Crystal, Case, Functional, Remark, "Fermi level, counted upwards from the conduction band minimum, at which the ion takes two electrons and parts into a neutral O vacancy and a distant ion (charge +1) [eV]"
one Cl atom replacing one O atom in amorphous In-Ga oxide (In:Ga atomic ratio 1:2), O site originally coordinated by two Ga at 1.84 and 1.88 Å and one In at 2.17 Å, HSE06 (relaxed in HSE06), a learned potential made the glass; not checked against measurements; one site in one model; may include the glass's own relaxation, 0.57
one F atom replacing one O atom in amorphous In-Zn oxide (In:Zn atomic ratio 1:3), "O site with initial bond lengths O–Zn = 1.93, 1.96, 2.19 Å and O–In = 2.17 Å", hybrid DFT (HSE06), a learned potential made the glass; not checked against measurements; one site in one model, 1.03
one F atom replacing one O atom in amorphous In-Zn oxide (In:Zn atomic ratio 1:1), O site originally coordinated by two Zn at 1.86 and 1.88 Å and one In at 2.07 Å, DD-PBE0, a learned potential made the glass; not checked against measurements; one site in one model, 0.18
one F atom replacing one O atom in amorphous Ga-Zn oxide (Ga:Zn atomic ratio 1:2), O site originally coordinated by Ga (1.82 Å) and two Zn (1.92 and 1.99 Å), HISS, a learned potential made the glass; not checked against measurements; one site in one model, 0.00
F on O's site in amorphous Ga2O3, "at an O site originally bonded to Ga at 1.82 Å, Ga at 1.84 Å, Ga at 1.89 Å", DFT (r2SCAN), a learned potential made the glass; not checked against measurements; one site in one model, 0.05
one Cl atom replacing one O atom in a-InGaZnO4 at a reduced density of 5.24 g/cm³, averaged over sites, DFT (r2SCAN), a learned potential made the glass; not checked against measurements, 0.58
fluorine substituting for oxygen in amorphous indium gallium zinc oxide (In:Ga:Zn = 2:1:3), averaged over sites, hybrid DFT (HSE06), "a learned potential made the glass; not checked against measurements; some of the neutral vacancies are shallow in r2SCAN, and may ionise in a larger cell", 0.71
F on O's site in amorphous In-Ga-Zn oxide (In:Ga:Zn = 2:3:1), "at an O site originally bonded to Ga at 1.85 Å, Ga at 2.02 Å, In at 2.09 Å", HSE06 (relaxed in HSE06), a learned potential made the glass; not checked against measurements; one site in one model, 0.45
F on O's site in amorphous In-Ga-Zn oxide (In:Ga:Zn = 3:2:1), "at an O site originally bonded to Ga at 1.84 Å, In at 2.08 Å, In at 2.11 Å", HISS, a learned potential made the glass; not checked against measurements; one site in one model, 0.36
F on O's site in amorphous In-Ga oxide (In:Ga = 3:1), "at an O site originally bonded to In at 2.15 Å, In at 2.16 Å, In at 2.17 Å, In at 2.21 Å", DFT (r2SCAN), a learned potential made the glass; not checked against measurements; one site in one model, 1.10
one F atom replacing one O atom in amorphous In-Zn oxide (In:Zn atomic ratio 5:1), averaged over sites, HISS, "a learned potential made the glass; not checked against measurements; the sites that gave a value needn't be typical; some of the neutral vacancies are shallow in r2SCAN, and may ionise in a larger cell", 0.87